First-principles data

Ga2AsSb (space group Pmm2), -2% biaxial strain in the (001) plane by DFT (PBE) => V/N 26 A^3/atom